According to DFT-PBEsol, monoclinic Pb₂STe (C2/m, monoclinic) (remark: doubtful) has a directionally averaged hole effective mass (harmonic mean) of 0.115 m0.
At the PBE+D3(BJ) level, monoclinic I₂LuNbP₂ (Pm, monoclinic) (+3% isotropic strain within the (100) plane) (remark: doubtful) shows a directionally averaged hole effective mass (harmonic mean) of 1.777 m0.
At the DFT (LDA) level, monoclinic HfMgO₁₂Sc₆ (C2, monoclinic) shows a directionally averaged hole effective mass (harmonic mean) of 2.900 m0.
At the DFT-PBE level, tetragonal Al₂GaSb₃ (I4̄m2, tetragonal) shows a directionally averaged hole effective mass (harmonic mean) of 0.109 m0, a Hill shear modulus of 29.44 GPa, a polycrystalline Young's modulus (Hill) of 73.17 GPa, an elastic constant C11 of 91.68 GPa and an elastic constant C12 of 17.26 GPa.
According to AM05, tetragonal CdKN₂Y (P4̄m2, tetragonal) (remark: doubtful: the gap is so narrow that the bands may be inverted) has a directionally averaged hole effective mass (harmonic mean) of 1.697 m0.
According to DFT-PBE, rhombohedral PbSeTeZn (R3m, rhombohedral) has a directionally averaged hole effective mass (harmonic mean) of 0.515 m0.
At the DFT-r2SCAN level, orthorhombic Pb₄S₂SeTe (Pmmm, orthorhombic) (remark: doubtful) shows a directionally averaged hole effective mass (harmonic mean) of 0.118 m0.
At the rev-vdW-DF2 level, hexagonal BGaN₂ (P6̄2m, hexagonal) (P = 2 GPa) shows a directionally averaged hole effective mass (harmonic mean) of 1.142 m0.
At the GLLB-SC level, monoclinic AsP₃Sn₂Zn₂ (C2, monoclinic) (+2% isotropic strain within the (010) plane) shows a directionally averaged hole effective mass (harmonic mean) of 0.148 m0.
According to GFN1-xTB (tight binding), tetragonal GeN₈Si₅ (I4̄, tetragonal) (+1.5% isotropic strain within the (100) plane) (remark: doubtful) has a directionally averaged hole effective mass (harmonic mean) of 2.541 m0.
At the LAK level, hexagonal MgO (P6₃mc, hexagonal) shows a directionally averaged hole effective mass (harmonic mean) of 1.181 m0.
At the DFT-PBEsol level, T2-Al₂C₂Mg (P3̄m1, trigonal) ((112̄0) in-plane biaxial strain of -2.4%, no out-of-plane cell relaxation) (remark: doubtful) shows a directionally averaged hole effective mass (harmonic mean) of 0.622 m0.
At the DFT-PBE level, trigonal MgS (P3m1, trigonal) shows a directionally averaged hole effective mass (harmonic mean) of 0.872 m0.
At the DFT-PBEsol level, trigonal Cd₅HgS₆ (P3m1, trigonal) (shear strain of +3.38% between the [0001] and [112̄0] directions) shows a directionally averaged hole effective mass (harmonic mean) of 0.268 m0, an E_strain of 1.305 meV/atom and a shear stress of 0.495 GPa.
At the DFT-PBEsol level, monoclinic AlGa₆InN₈ (Cm, monoclinic) (ε_[100] = +1.5%, uniaxial) shows a directionally averaged hole effective mass (harmonic mean) of 0.514 m0, an E_strain of 2.352 meV/atom and a uniaxial stress (tension positive) of 4.416 GPa.
According to DFT-PBEsol, rhombohedral AlBi₂FeO₆ (R3, rhombohedral) (remark: not the ground state; doubtful) has a directionally averaged hole effective mass (harmonic mean) of 4.572 m0.